DFT results

DFT (r2SCAN) gives Pd2HfO6 (Pmn21) an E_form of -1.5 eV atom⁻¹.
r²SCAN+U gives MoMn2O6 (P42/mnm) a volumetric mass density of 5.21 g/cm^3 and a signed distance to the hull of all other phases (positive above) of 42 meV/atom.
r²SCAN+rVV10 predicts that SnMoN (Pmc21) has an E_form of -0.3 eV atom⁻¹.
r²SCANh gives MoSm2O6 (C2/c) (remark: 4f moments left out) a magnetization M of 0.0 μB per atom.